Computed values

* V10Mn(100) (C2/m), 20.6 Å film: OFR2 density of states within about 0.2 eV of the Fermi energy 1.438 states/eV per atom
* LaCoPdP2, slab cut parallel to the (110) plane, about 8 Å thick ({100} on the underlying tetragonal axes), with Ru for the outermost Co: HISS calculated band gap Eg 0.0 eV